Computed values

## cubic AuAl2 [Fm-3m], Sc on the Al site
RPBE on r2SCAN geometries results
remark: not checked against measurements
solution energy (against bulk Sc and bulk Al): -0.16 eV

## hexagonal Ti2AlC [P63/mmc], Pt interstitial
PBEsol on r2SCAN geometries results
remark: not checked against measurements
solution energy (against bulk Pt): -0.67 eV

## hexagonal NbSi2 [P6222], Os on the Nb site, chemical-potential range limited by precipitation of the pure elements or by vacancies forming spontaneously, without other compounds as competing phases
RPBE on r2SCAN geometries results
remark: not checked against measurements
solution energy (Nb-rich, Os from bulk Os): 1.24 eV
solution energy (Si-rich, Os from bulk Os): -0.34 eV

## hexagonal TaSi2 [P6222], one N atom captured by the Si monovacancy, N with 1 Si and 2 Ta neighbors, incl. Si vacancy formation, μ_N from NH3 with H2 as product, μ_Si from pure Si
r²SCAN results
remark: not checked against measurements
solution energy (without zero-point energy): 3.53 eV
solution energy (with zero-point energy): 3.10 eV

## amorphous TiSi2O6, one Kr atom, at one cell's lowest site, centred 3.21 Å from the nearest atom of the undisturbed glass, closest contact Kr to O 3.25 Å
r2SCAN on r2SCAN+rVV10 geometries results
remark: not checked against measurements; a learned potential made the glass
solution energy (from the free gas, negative if bound): -0.04 eV

## cubic ZrN [Fm-3m], In on the N site
RPBE on r2SCAN geometries results
remark: not checked against measurements
solution energy (against bulk In and N2): 9.61 eV

## VN [P-6m2], Mn on N's site, rich limits set by the pure elements or spontaneous vacancies, ignoring other compounds
r²SCAN results
remark: not checked against measurements
solution energy (V-rich, Mn from bulk Mn): 4.93 eV
solution energy (N-rich, Mn from bulk Mn): 7.64 eV

## hexagonal Ta2AlC [P63/mmc], Zr on the Ta site
RPBE on r2SCAN geometries results
remark: not checked against measurements
solution energy (against bulk Zr and bulk Ta): -0.40 eV

## an extra Ga atom in amorphous Zr41Si11N48, relaxed from the largest voids, mean over sites
r²SCAN results
remark: not checked against measurements; a learned potential made the glass; the glass settled further at some sites
solution energy (against bulk Ga): 0.63 eV

## cubic Mo3Si [Pm-3n], P interstitial, P at its most stable position, relative to P2 gas
r2SCAN+rVV10 on rescaled r2SCAN geometries results
remark: not checked against measurements
solution energy (without zero-point energy): 4.36 eV
solution energy (with zero-point energy from r2SCAN): 4.41 eV

## cubic W [Pm-3n], substitutional Os, lowest-energy inequivalent site
RPBE on r2SCAN geometries results
remark: not checked against measurements
solution energy (against bulk Os): -0.19 eV

## tetragonal Ti2CN [I41/amd], one B atom captured by the N monovacancy, B coordinated by 6 Ti, one C_N antisite, vacancy formation included, B from B2H6 releasing H2, removed N referenced to elemental N
RPBE on rescaled r2SCAN geometries results
remark: not checked against measurements
solution energy (without zero-point energy): 2.39 eV
solution energy (with zero-point energy from r2SCAN): 2.08 eV

## nickel interstitial in amorphous La2O3, charge q = +1, E_F − E_VBM = E_g/2, mean of the per-cell minimum-energy sites
HSE06 on r2SCAN geometries results
remark: not checked against measurements; a learned potential made the glass; the glass settled further in some cells
solution energy (against a free Ni atom): -3.64 eV

## orthorhombic TiSi2 [Cmcm], Co on the Si site, most stable of the symmetry-inequivalent sites, chemical-potential limits from the pure elements or the onset of spontaneous vacancies, other compounds neglected
RPBE on r2SCAN geometries results
remark: not checked against measurements
solution energy (Ti-rich, Co from bulk Co): -0.91 eV
solution energy (Si-rich, Co from bulk Co): -0.23 eV

## cubic RuAl [Pm-3m], Ca on the Al site, chemical-potential range limited by precipitation of the pure elements or by vacancies forming spontaneously, without other compounds as competing phases
RPBE on r2SCAN geometries results
remark: not checked against measurements
solution energy (Ru-rich, Ca from bulk Ca): 2.33 eV
solution energy (Al-rich, Ca from bulk Ca): 3.60 eV

## TiC [Fm-3m], O trapped at a vacancy of C, O next to 6 Ti, including the vacancy's formation, O taken from H2O with release of H2, removed C referred to the pure element
r²SCAN results
remark: not checked against measurements
solution energy (without zero-point energy): -2.00 eV
solution energy (with zero-point energy): -2.23 eV

## amorphous-phase GeS2, one CO molecule, most favorable site in one cell, center to nearest glass atom 3.73 Å before insertion, shortest contact after insertion 3.42 Å for O–S
rev-vdW-DF2 on r2SCAN+rVV10 geometries results
remark: not checked against measurements; a learned potential made the glass
solution energy (from the free gas, negative if bound): -0.30 eV

## an extra Li atom in amorphous GeSe, charge +1, Fermi level at mid-gap, mean over cells' lowest sites
HSE06 on r2SCAN geometries results
remark: not checked against measurements; a learned potential made the glass
solution energy (against a free Li atom): -3.26 eV

## TiN [Fm-3m], Cr on Ti's site, rich limits set by the pure elements or spontaneous vacancies, ignoring other compounds
optB86b-vdW on r2SCAN geometries results
remark: not checked against measurements
solution energy (Ti-rich, Cr from bulk Cr): 1.87 eV
solution energy (N-rich, Cr from bulk Cr): -0.64 eV

## orthorhombic Mo2C [Pbcn], one B atom captured by the C monovacancy, B uptake from B2H6 with H2 evolution, at a site bordered by 6 Mo, counting the cost of creating the vacancy by moving one C to its elemental phase
r²SCAN results
remark: not checked against measurements
solution energy (without zero-point energy): 0.09 eV
solution energy (with zero-point energy): -0.23 eV

## tetragonal NbAl3 [I4/mmm], La on the Nb site, chemical-potential range limited by precipitation of the pure elements or by vacancies forming spontaneously, without other compounds as competing phases
RPBE on r2SCAN geometries results
remark: not checked against measurements
solution energy (Nb-rich, La from bulk La): 2.70 eV
solution energy (Al-rich, La from bulk La): 1.02 eV

## cubic Al [Fm-3m], substitutional Fe
optB86b-vdW on r2SCAN geometries results
remark: not checked against measurements
solution energy (against bulk Fe): -0.25 eV

## orthorhombic Ni2Si [Pnma], Ga interstitial
RPBE on r2SCAN geometries results
remark: not checked against measurements; it pushes an atom of Si off its site
solution energy (against bulk Ga): 3.36 eV

## cubic NbC [Fm-3m], Ga on the Nb site
PBEsol on r2SCAN geometries results
remark: not checked against measurements; the ideal crystal is unstable in this method
solution energy (against bulk Ga and bulk Nb): 4.06 eV

## cubic HfN [Fm-3m], P interstitial, most stable site: P substituting for N with the N atom pushed out, P with 1 N neighbours, N atoms relaxed off their lattice sites, relative to gaseous P2
PBEsol on rescaled r2SCAN geometries results
remark: not checked against measurements; the small cell strains the interstitial, raising its energy
solution energy (without zero-point energy): 5.22 eV
solution energy (with zero-point energy from r2SCAN): 5.29 eV

## trigonal W2C [P-31m], one O atom captured by the W monovacancy, O with 3 W and 1 C neighbors, incl. W vacancy formation, μ_O from H2O with H2 as product, μ_W from pure W
r²SCAN results
remark: not checked against measurements
solution energy (without zero-point energy): 2.02 eV
solution energy (with zero-point energy): 1.81 eV

## amorphous-phase GeSe2, one CH4 molecule, most favorable site in one cell, center to nearest glass atom 3.27 Å before insertion, shortest contact after insertion 2.88 Å for H–Se
PBE0-D3(BJ) on r2SCAN+rVV10 geometries results
remark: not checked against measurements; a learned potential made the glass
solution energy (from the free gas, negative if bound): -0.30 eV

## phosphorus interstitial in amorphous Ru37Ta37N26, largest interstitial voids as initial sites, relaxed, arithmetic mean over sites
RPBE on r2SCAN geometries results
remark: not checked against measurements; a learned potential made the glass
solution energy (against bulk P): -0.15 eV

## hexagonal ZrB2 [P6/mmm], Mn interstitial
PBEsol on r2SCAN geometries results
remark: not checked against measurements; may not be converged with the cell's size; it pushes an atom of B off its site
solution energy (against bulk Mn): 8.13 eV

## hexagonal Pd2Si [P-62m], Pt interstitial
RPBE on r2SCAN geometries results
remark: not checked against measurements; it pushes an atom of Pd off its site
solution energy (against bulk Pt): 0.11 eV

## cubic TaC [Fm-3m], Bi on the C site, chemical-potential range limited by precipitation of the pure elements or by vacancies forming spontaneously, without other compounds as competing phases
optB86b-vdW on r2SCAN geometries results
remark: not checked against measurements; may not be converged with the cell's size
solution energy (Ta-rich, Bi from bulk Bi): 9.63 eV
solution energy (C-rich, Bi from bulk Bi): 10.22 eV

## hexagonal TaN [P-62m], one C atom captured by the Ta monovacancy, the lowest of the inequivalent Ta sites, C next to 1 N, host N displaced off the lattice sites, including the vacancy's formation, C taken from CH4 with release of H2, removed Ta referred to the pure element
r²SCAN results
remark: not checked against measurements; a site further from the vacancy may bind it more
solution energy (without zero-point energy): 7.25 eV
solution energy (with zero-point energy): 6.71 eV